First-principles data

At the transition-state theory on r2SCAN+rVV10 level, the reaction GeH2(g) → GeH2* (addition to dangling bonds; the Ge atom bridges the two sites) at neighbouring atoms of two dimers in one row (bare Si and bare Si) on bare silicon (001) wafer surface, 2×1 reconstructed (slab model with a 2.36 nm² lateral cell) (remark: this method missed its lab check on barriers; a barrierless path may exist; a lower path may exist; a state with two lone dangling bonds may have a lower, spin-polarized form) shows a log10[k(400 °C)/s⁻¹], starting from the adsorbed state of 5.4, a log10[k(600 °C)/s⁻¹], starting from the adsorbed state of 7.1, a log10[k(800 °C)/s⁻¹], starting from the adsorbed state of 8.2 and a log10[k(1000 °C)/s⁻¹], starting from the adsorbed state of 8.9.